First-principles data

At the r²SCAN level, ZnCdAc$_4$O$_8$ [Cmmm, no. 65] (remark: doubtful: the cell and its end members may not have kept one structure) shows an enthalpy of mixing ΔH$_{mix}$ from the I4/mmm end members ZnAc$_2$O$_4$ and CdAc$_2$O$_4$ of -1.939 meV per atom.